Simulation summary

[r²SCAN on HSE06 geometries] hexagonal BN, Be(B)–Si(B), at the measured lattice, charge -1, spin 1/2, about C1 symmetry, nucleus: B with 3 N at 1.40 to 1.47 Å, 2.54 Å from the atom with the most spin (remark: this charge is never the stable one; in a test radical the isotropic part was over 25% off the all-electron value): a_iso(¹¹B) = -0.76 MHz, ¹¹B anisotropic hyperfine constant b (A∥ = a + 2b) = 1.23 MHz